Simulation summary

formula  system  theory  isotope shift of the harmonic wavenumber (¹⁰B in place of ¹¹B at the defect's B) [cm-1]  isotope shift of the harmonic wavenumber (¹⁵N in place of ¹⁴N at an N 1.43 Å from the defect's B) [cm-1]
GaN  Be$_{i}$-B$_{Ga}$, charge 0, C1 but nearly Cs symmetry, local vibrational mode: the 3rd highest of 13  DFT (r2SCAN)  1.2  -6.5